Computed values

* Cd₃Pt₄Ga (space group I4/mmm, #139): r2SCAN meta-GGA ΔHf -0.4 eV per atom
* BaSrIr₂Ge₆ (space group Amm2, #38): r2SCAN meta-GGA average volume per atom 21 Å^3/atom
* Mg₂Co₃Ga (space group R3̄m, #166), ε_biax = +1% in the (0001) plane: r2SCAN meta-GGA cell length a 4.945 Å, c 12.02 Å, mass per unit volume 5.776 g/cc, average nearest-neighbor distance ⟨dNN⟩ 2.596 Å, distance from gallium to the closest atom in its first coordination shell 2.460 Å, first-shell Ga bond distance (max.) 2.460 Å
* TiP₂O₆F₂ (space group P3̄m1, #164), ε_biax = -1.5% in the (0001) plane: HSE06+D3 average volume per atom 13 Å^3/atom
* Cu₃Co₄Ge₂ (space group P3̄m1, #164): MS0 (remark: doubtful: it includes the strain energy of another functional's geometry) ΔHf -0.1 eV per atom
* PbSnSSe (space group R3m, #160), uniaxially strained by +0.8% along [11̄00]: DFT (PBEsol) E(ε) − E(0) 0.312 meV/atom, uniaxial stress (tension positive) 0.483 GPa
* Pt₅InP (space group P4/mmm, #123): HSEsol average volume per atom 15 Å^3/atom
* NbPdSi (space group P6̄2m, #189): DFT (PBEsol) average volume per atom 15 Å^3/atom
* SrPdAuSi₂ (space group I4̄m2, #119), uniaxially strained by +1.2% along [110]: rev-vdW-DF2 DOS near EF (about ±0.2 eV) 0.444 states/eV per atom, E(ε) − E(0) 0.615 meV/atom, uniaxial stress (tension positive) 0.873 GPa
* Cs2KRbCa4Sb4 (space group I4mm), -1.5% uniaxial strain along [100]: r2SCAN meta-GGA average volume per atom 42 Å^3/atom
* CdHg₅S₄Te₂ (space group P3m1, #156), +3% axial strain along [112̄0] at fixed cross-section: r2SCAN meta-GGA lowest zone-center optical phonon frequency (negative if imaginary) 15.21 1/cm
* tantalum monohydride (TaH) (space group Cccm, #66): PET-OMAD-S (machine-learned potential) (remark: without LO-TO splitting) maximum zone-center phonon frequency (no LO-TO splitting) 1544 1/cm
* AlSiP (space group P3m1), -3% uniaxial strain along [0001]: WC average volume per atom 20 Å^3/atom
* CsHgBiF6 (space group P3): DFT (PBEsol) mass per unit volume 7.754 g/cc, average nearest-neighbor distance ⟨dNN⟩ 2.425 Å, cell length a 6.776 Å, c 3.535 Å, avg. NN distance at the Cs site (6 neighbors) 2.945 Å
* V5Si (space group R-3m): HSE06 hybrid DFT (remark: doubtful: the cells may differ in a second way, such as a distortion that only some of them made, so their differences needn't come from the stated change; without LO-TO splitting) maximum zone-center phonon frequency (no LO-TO splitting) 524 1/cm
* ScAl₂F₉ (space group P3̄m1, #164): RPA@r²SCAN mixing enthalpy with respect to Pm3̄m AlF₃ and Pm3̄m ScF₃ 7.169 meV/atom